First-principles data

LDA predicts that a (010)-oriented surface of Pt2S2SeTe (Cm, No. 8) (7.5 Å thick layer) has an electron work function of 5.36 eV. PBEsol gives a neutral hafnium-on-zirconium antisite defect in HfZr2Ti2N5 (C2/m, No. 12) (30-site supercell) a density of electronic states g(E) within roughly 0.4 eV on either side of the Fermi level of 0.372 states/eV per atom.